K2NaIrH6 (#225), (1 1 0) surface, 8.5 Å thick layer by DFT (LDA) → E_vac − E_CBM 2.72 eV
HgZn2Se3 (#9), (0 1 0) surface, 18.5 Å thick layer by r2SCAN+rVV10 → E_vac − E_CBM 4.60 eV
Lu2O3 (#167), (0001) surface, 9.8 Å thick layer by DFT-HSE06 → E_vac − E_CBM 1.03 eV; vs measured: Lu2O3 (Ia-3): electron affinity = 2 eV
ordered In0.8Al0.2P0.8As0.2 (#119), (1 0 0) surface, 4.1 Å thick layer by DFT-PBEsol → E_vac − E_CBM 3.68 eV
NaF3 (#166), (11-20) surface, 3.7 Å thick layer by vdW-DF2 → E_vac − E_CBM 6.93 eV
ordered Sn0.6Ge0.4SSe (#8), 2D form, 2 monolayers by HISS (remark: doubtful) → E_vac − E_CBM 5.29 eV
CdCo2F6 (#162), (10-10) surface, 13.4 Å thick layer by BLYP → E_vac − E_CBM 4.83 eV
Cs2AgAuTe2 (#187), (11-20) surface, 9.5 Å thick layer by HSE12 → E_vac − E_CBM 1.87 eV
CsTaSBr4 (C2), (100) surface, 16.9 Å film by DFT-PBEsol → E_vac − E_CBM 4.61 eV
Bi5SbS3Te6, substitutional Se on the Te site (site 2 of 6) in a sheet, 1 out of 12 by WC (remark: doubtful) → E_vac − E_CBM 4.50 eV
BaZrN2 (#129), (1 0 0) surface, 8.3 Å thick layer by DFT-PBEsol → E_vac − E_CBM 1.27 eV
Cr2TeO6, thin film exposing the (001) face, thickness ≈ 9 Å by DFT-HSE06 → E_vac − E_CBM 5.39 eV
SiTe (#5), 2D form, 1-layer slab by HSEsol (remark: doubtful: this k-mesh is coarse for a metal) → E_vac − E_CBM 3.55 eV
Ca2AsH (P4/nmm), (001) surface, 8.1 Å film by DFT-HSE06 → E_vac − E_CBM 1.33 eV
ordered Cd0.6Hg0.4Se0.2Te0.8 (#44), (1 0 0) surface, 6.8 Å thick layer by DFT-PBEsol → E_vac − E_CBM 4.07 eV
HgTeCl (#2), 2D form, 2 monolayers by DFT (LDA) → E_vac − E_CBM 4.71 eV